First-principles data

At the DFT (PBE) level, B2 BeCo (remark: without LO-TO splitting) shows a highest zone-center phonon of 521 cm⁻¹.
At the PET-OMat-S (machine-learned potential) level, HfMoV₂O₈ (space group P2) (remark: without LO-TO splitting) shows a highest zone-center phonon of 758 cm⁻¹.